First-principles data

r²SCAN+rVV10 gives K2NiP [Amm2] a density of 2.78 g/cm³, an energy above competing phases of 61 meV/atom and a cohesive energy of 2.91 eV/atom.
r2SCAN predicts that Ba2BiPaO6 [R-3] has a density of 7.71 g/cm³, an energy above competing phases of 6 meV/atom and a cohesive energy of 5.94 eV/atom.
r2SCAN gives Ca5Sn2As6 [Pbam] a density of 4.38 g/cm³, an energy above competing phases of 10 meV/atom and a cohesive energy of 3.65 eV/atom.
r²SCAN+rVV10 predicts that AgInSiTe4 [I-4] has a density of 5.71 g/cm³, an energy above competing phases of -7 meV/atom and a cohesive energy of 3.19 eV/atom.
PBE gives ThAsH [P4/nmm] a density of 9.27 g/cm³, an energy above competing phases of -9 meV/atom, a cohesive energy of 4.82 eV/atom and a states at Fermi level of 0.08 per eV per atom.
r2SCAN predicts that Na2AgPbF5 [Cmc2_1] has a density of 5.69 g/cm³ and a cohesive energy of 3.73 eV/atom.
r2SCAN gives ZrOF2·6H2O [P2/m] a density of 2.00 g/cm³, an energy above competing phases of 30 meV/atom and a cohesive energy of 4.06 eV/atom.
r2SCAN predicts that Sc3Tc [P4/mmm] has a density of 4.55 g/cm³, an energy above competing phases of 85 meV/atom, a cohesive energy of 4.68 eV/atom and a states at Fermi level of 1.26 per eV per atom.
r²SCAN+rVV10 predicts that Cs2AgInCl6 double perovskite [Fm-3m] has a density of 4.11 g/cm³, an energy above competing phases of -20 meV/atom and a cohesive energy of 3.28 eV/atom.
r²SCAN+U predicts that Li2ThCl6 [P-31m] has a density of 3.48 g/cm³ and an energy above competing phases of 27 meV/atom.
rev-vdW-DF2 predicts that LiI·H2O [Pmma] has a density of 3.29 g/cm³. In experiments on LiI(H2O) (phase not stated), the density is 3.13 g/cm³.
r²SCAN+rVV10 gives Cs2BrCl5 [R-3m] a density of 3.47 g/cm³, an energy above competing phases of -1 meV/atom and a cohesive energy of 2.54 eV/atom.